First-principles data

Q: What does HSE06@PBE give for ordered In0.5Al0.5Sb (R3m) ([0001] axis strained uniaxially by -1%)?
A: The calculated direct band gap is 0.845 eV.

Q: What does DFT-PBE give for In2GaAlSe6 (Cm) (remark: doubtful: it includes the strain energy of another functional's geometry)?
A: The heat of formation is -0.51 eV/atom.

Q: What does PBE+U give for Li4VO4 (Cmcm)?
A: The magnetic moment is 0.11 μB per atom.

Q: What does DFT-PBEsol give for a sheet of WTe2 (+3% uniaxial strain along a shortest lattice vector)?
A: The conduction band minimum below the vacuum level is 3.74 eV.

Task: estimate the DFT-HSE06 result for HfF2Br2 (Cmmm).
Answer: calculated direct band gap 3.830 eV

Task: estimate the DFT-PBEsol result for Tl2Ga2SbBi3 (Pm) ((001) in-plane biaxial strain of -3.6%).
Answer: mean density of states in a window of roughly ±0.2 eV centred on EF 0.481 states/eV per atom, E_strained − E_unstrained 7.213 meV per atom and ⟨σ∥⟩ (tension positive) -0.668 GPa

Task: estimate the GW (G₀W₀@PBE) result for Pb2ZrHfO6 (P4/mmm).
Answer: calculated band gap 2.56 eV

Q: What does DFT (LDA) give for Pb2Ge2Se3Te3 (Cm) ([010] axis strained uniaxially by +1.5%)?
A: The longest Te bond length in the first coordination shell is 3.239 Å and the average transverse strain is -0.632 %.

Task: estimate the DFT-PBE result for CdCuS2 (R3m) (same cell size and shape as CdMnS2).
Answer: mean density of states in a window of roughly ±0.2 eV centred on EF 0.727 states/eV per atom and mean carrier speed at the Fermi energy 3.048 10⁵ m/s

Task: estimate the PET-MAD-S 1.6 (machine-learned potential) result for CaCuO2 (P4/mmm) ((100) in-plane biaxial strain of -1.5%).
Answer: E_strained − E_unstrained 3.973 meV per atom and ⟨σ∥⟩ (tension positive) -3.835 GPa

Q: What does DFT-PBEsol give for ZrMoC2 (R-3m) (at a pressure of 9 GPa)?
A: The mean density of states in a window of roughly ±0.2 eV centred on EF is 0.309 states/eV per atom and the mean carrier speed at the Fermi energy is 5.186 10⁵ m/s.

Task: estimate the DFT (LDA) result for Fe2CoNi (P4/mmm) ((001) in-plane biaxial strain of +1%).
Answer: magnetic moment 1.92 μB per atom

Q: What does MACE-MPA-0 (machine-learned potential) give for SnCd3Zn2O6 (P3m1) (remark: without LO-TO splitting)?
A: The highest phonon wavenumber at q = 0 (without LO–TO splitting) is 531 cm-1.

Task: estimate the DFT-r2SCAN result for Au2CuSn (P-6m2).
Answer: mean density of states in a window of roughly ±0.2 eV centred on EF 0.330 states/eV per atom and mean carrier speed at the Fermi energy 9.820 10⁵ m/s

Q: What does DFT-PBEsol give for Fe2Pt2PdNi (Cm) ([100] axis strained uniaxially by +1.2%)?
A: The mean density of states in a window of roughly ±0.2 eV centred on EF is 0.884 states/eV per atom, the near-EF spin polarization is -49.61 % and the highest spin magnetic moment among all atomic sites is 2.956 Bohr magnetons.

Task: estimate the SCAN result for HfNb2CN2 (P3m1).
Answer: calculated band gap 0.00 eV

Q: What does DFT (LDA) give for Sc2InN3 (Immm) ([010] axis strained uniaxially by -1%)?
A: The average electron effective mass is 0.40 m0.

Task: estimate the DFT-PBE result for Pb3SnTi2O9 (Pmm2) ((010) in-plane biaxial strain of +2.4%).
Answer: a-axis lattice constant 3.958 Å, lattice constant b 11.39 Å, c-axis lattice parameter 5.009 Å, density 7.205 g/cm3, nearest-neighbor distance averaged over all atoms 2.027 Å and d_min(Pb–first shell) 2.458 Å

Q: What does DFT-PBEsol give for CoPd (R-3m) (at a pressure of 3 GPa)?
A: The magnetic moment is 1.07 μB per atom.
As measured, CoPd (phase not stated) at ambient pressure has a saturation moment per atom of 1.16 μB.

Task: estimate the DFT-PBE result for Mg2CdZn2O5 (R3m) ([11-20] axis strained uniaxially by +1%).
Answer: average electron effective mass 0.21 m0

Q: What does DFT-PBE give for Ti2WNiSi4 (Pm) (remark: doubtful: it includes the strain energy of another functional's geometry)?
A: The heat of formation is -0.38 eV/atom.

Task: estimate the SevenNet-l3i5 (machine-learned potential) result for Cd5ZnSSe5 (Pm) ([010] axis strained uniaxially by +2.4%).
Answer: cell volume per atom 28.3 Å³/atom

Q: What does PW91 give for LiIrAl2 (Fm-3m)?
A: The mean density of states in a window of roughly ±0.2 eV centred on EF is 0.391 states/eV per atom and the mean carrier speed at the Fermi energy is 7.625 10⁵ m/s.

Task: estimate the DFT-PBEsol result for ordered Hf0.5Ti0.5O2 (P63).
Answer: density 2.988 g/cm3, nearest-neighbor distance averaged over all atoms 1.827 Å, a-axis lattice constant 6.114 Å, c-axis lattice parameter 9.968 Å and ⟨d⟩ from the Hf site to its 4 NNs 1.937 Å
When Hf0.5Ti0.5O2 (Pbcn) is measured, the density is 7.21 g/cm³.